Calculated properties

r2SCAN predicts that P21/c-phase Hf$_{0.5}$Zr$_{0.5}$O$_2$ with an uncompensated oxygen-vacancy concentration of 3.12% of oxygen sites (polar-phase (001) in-plane lattice, ε$_∥$ = -2%, this phase in its lowest-energy epitaxial orientation, single quasirandom Hf$_{16}$Zr$_{16}$O$_{62}$ supercell) (remark: not checked against measurements) has an energy difference from the polar Pca2_1 film, E − E$_{film}$(Pca2_1) of -38.0 meV per formula unit.
HSE06 predicts that Hf on Al's site next to La on Al's site in alpha-Al2O3 [R-3c] (in its lowest form at each charge) (remark: the supercell may bias an open shell's anisotropy; not checked against measurements) has a lowest principal value of the force dipole tensor at defect charge q = 0 (positive when it dilates the crystal) of 32.3 eV, an intermediate principal elastic dipole component, charge 0 (sign convention: positive = expansive) of 57.5 eV and a highest principal component of the elastic dipole tensor, P$_{max}$ (charge state 0, positive for expansion of the host) of 57.5 eV.
HSE06 gives the complex formed by an Y-for-Zr substitution and a La-for-Zr substitution (YZr–LaZr) in zircon-type ZrSiO$_4$ (lowest-energy structure taken separately for each charge) (remark: the supercell may bias an open shell's anisotropy; not checked against measurements) a formation energy change ΔE$_{form}$ at the VBM for defect charge +1 and a -1.5% hydrostatic change in cell volume of 564 meV, a formation energy change ΔE$_{form}$ at the VBM for defect charge +1 and a +1.5% hydrostatic change in cell volume of -556 meV, a change in defect formation energy at -2% biaxial strain in the (001) plane for charge state +1, with the Fermi level at the VBM of 895 meV, a change in defect formation energy at +2% biaxial strain in the (001) plane for charge state +1, with the Fermi level at the VBM of -786 meV, a formation energy at -1% strain under [100] uniaxial stress relative to the unstrained crystal, charge state +1, energetically most favourable orientation, Fermi level at the valence band maximum of 183 meV and a formation energy at +1% strain under [100] uniaxial stress relative to the unstrained crystal, charge state +1, energetically most favourable orientation, Fermi level at the valence band maximum of -223 meV.
ωB97X-D3(BJ) predicts that the gas-phase reaction MoH2Cp2 + SiCl(OSiH3)3 → MoHCp2Cl + SiH(OSiH3)3 (second reactant: a molecular model of a chloride; surface modeled: silica) has a length of the new silicon–hydrogen bond in the second reaction product of 1.47 Å, a second-product Mayer bond order for the newly created Si–H bond of 0.97 and a q$_{Hirshfeld}$(Si) at the reaction site in the second product of 0.56 e.
HSE06 gives S on N's site next to Si on Al's site in wurtzite AlN [P63mc] (charge +1, spin 1/2, about Cs symmetry, nucleus: Al with 4 N at 1.88 to 1.91 Å, 3.17 Å from the atom with the most spin, mean of 2 alike) a ²⁷Al quadrupolar coupling constant of 2.34 MHz, an EFG asymmetry (V$_{xx}$ − V$_{yy}$)/V$_{zz}$ of 0.73, a Voronoi atomic spin population ρ of 0.011 electrons, a s-orbital spin population in the atom's PAW sphere of 0.002 electrons, a p contribution to the site's PAW-sphere spin magnetisation of 0.003 electrons and an atomic d spin population ρ$_d$ (PAW sphere) of 0.001 electrons.
r2SCAN gives a Si vacancy with added 2 H near the interface of SiO2 on the polar faces of 4H-SiC (depth 0.7 Å in the 4H-SiC, SiO$_2$ on Si-face (0001), interface 1) (remark: one site in one model; not checked against measurements) a binding energy of 2 H relative to free atoms (positive = bound), in charge state -2 before and after of 8.42 eV and a binding energy (positive if bound) relative to 2 free H atoms (Fermi level at the CBM of 4H-SiC) of 8.28 eV.
r2SCAN predicts that an O atom (neighbours Ga at 1.82 Å (which has 3 O), Ga at 1.89 Å (4 O), Zn at 2.00 Å (3 O); 2.74 Å from the defect) with the most spin in its sphere at an O vacancy with one H 4.2 Å away (charge 0; as H on metal; the missing O was bonded to 2 In and 1 Ga; the metals nearest to the vacant site are Ga at 1.9 Å, Zn at 1.9 Å, Zn at 2.3 Å, In at 3.1 Å and Ga at 3.8 Å) in amorphous multicomponent oxide with In, Ga and Zn cations in a mole ratio of 1:3:2 (remark: a learned potential made the glass; this form is never the stable one in HSE06) has a s-orbital spin population in the atom's PAW sphere of 0.008 electrons and a p spin population ρ$_p$ inside the atom's PAW sphere of 0.103 electrons.
r2SCAN ΔSCF on r2SCAN+rVV10 geometries gives a surface Ru atom (bonded to 6 Al and 4 Ru, and to C of the adsorbate; 0.1 Å above the adsorbate-free surface's top heavy atom) beside intact adsorbed NiCp2 on pristine RuAl (110) facet (θ = 1.00 nm⁻²) (remark: its lab check passed, but had no case like this; partly dissociated, with a bond stretched by over 18%; its calibration, in a metal, may not carry over) a Ru 3d5/2 BE (vs. E$_F$, one-point calibration to experiment) of 278.76 eV.
r2SCAN+rVV10 predicts that 2H-MoS2 (P63/mmc) with Se on 6.25% of the S sites (2.3×10²¹ cm⁻³) (bulk layered crystal, periodic array of neutral dopants, at the undoped r2SCAN+rVV10 lattice) (remark: not checked against measurements) has an average relative change in lattice parameter for an unconstrained cell of 0.329 %, a c-axis strain ε$_c$ for an unconstrained cell of 0.515 %, a relative change in lattice parameter perpendicular to c at zero stress of 0.236 %, a linear lattice strain per unit dopant concentration of 1.43 Å^3 and a calculated ΔE$_g$ from dopant-induced strain only of 0.024 eV.
TASK predicts that nitrogen vacancy near the Al$_2$O$_3$/GaN(0001) interface (6.2 Å into the GaN from its (000$\bar{1}$) nitrogen-face interface with Al$_2$O$_3$ (interface 2)) (remark: one site in one model; the same calculation in HSE06 missed its lab check) has a thermodynamic charge-state transition energy (+1/0) from the valence band top of GaN of 2.57 eV and a thermodynamic charge-state transition energy (0/-1) from the valence band top of GaN of 2.66 eV.
r2SCAN predicts that the complex formed by the O vacancy and an Al-for-Si substitution (VO–AlSi) in disilicon dinitride oxide (Si$_2$N$_2$O) [Cmc2$_1$] (charge -1, C1 symmetry, local vibrational mode: the 2nd highest of 2, mostly of atoms other than the defect's Al, in a phonon gap) (remark: its lab check passed, but had no case like this) has a harmonic vibrational wavenumber of 854 cm^-1.
RPBE//rev-vdW-DF2 gives the reaction SiH3N(CH3)2* → SiH2N(CH3)2* + H* on Si-terminated PtSi(011) (axes b < a < c) precovered with 3.8 CH2CHCH2 per nm² (1.58 nm² surface supercell) (remark: the reactant is unbound in this method, so this means little) a barrier height from the adsorbed reactant to the transition state of 1.34 eV.
r2SCAN+rVV10 predicts that the wurtzite polymorph of Al$_{0.67}$Sc$_{0.33}$N with As substituting for 8.33 of every 100 anions (fully relaxed, one Al$_{32}$Sc$_{16}$N$_{44}$As$_4$ SQS, uniform switching through the layered hexagonal (P6_3/mmc) structure) (remark: not checked against measurements) has a polarization reversal barrier of 208.4 meV per formula unit, an energy difference between the reversed and initial states at fixed dopant positions of 8.9 meV per formula unit and a ½ΔP on switching, c-axis component of 105.7 μC cm⁻².
HSE06-D3(BJ)//r2SCAN+rVV10 predicts that the reaction Hf(tfac)3* + F* → Hf vacancy + HfF(tfac)3(g) (tfac = trifluoroacetylacetonate) at a top Hf atom (originally bonded to 6 F) on HfF$_4$ surface with (100) orientation (surface unit cell of 1.52 nm²) (remark: not checked against measurements; a state may be metastable; crowded by its periodic images) has an etch product desorption energy of 3.61 eV.
LC-ωPBE-D3(BJ)/SMD//B3LYP-D4 predicts that the Zr(OH)$_3$-OZr(OH)$_3$ + H2C2O4 Zr-O bond-cleavage step in water, on a cluster model of ZrO$_2$ (3 further explicit waters, etchant at 1 mol/L, a second alternative to the lowest path found, a path on which the metal first binds the new group) (remark: this method missed its lab check; the vibrations don't confirm a saddle; the metal has fewer neighbors than in many solids, so may react far more easily than its film; the metal may hold too few waters; ωB97M-V's barriers on metals are below measured ones; forms with a further bridge, which can be much lower, were left out) has a free energy of activation ΔG$_{act}$ (25 °C, max. rise from reactants or any prior minimum) of 47.3 kJ mol⁻¹.
rev-vdW-DF2 predicts that the band of the symmetric Rh-F stretch of F bonded to three Rh (one mode per cell) at the reacting site before the step F* + H* → HF (earlier: HF dissociates at a bond to H) on bare (111)-oriented Rh (1.0 nm² supercell) (remark: such values missed their lab check in r2SCAN+rVV10) has an ω$_{harm}$ of 348 cm^-1.